Y₂Te₂S (space group Pnma, no. 62)
functional: r2SCAN+rVV10
calculated energy band gap: 0.18 eV

SrB₂O₅H₂ (space group P31m, no. 157)
functional: HSE
calculated energy band gap: 8.49 eV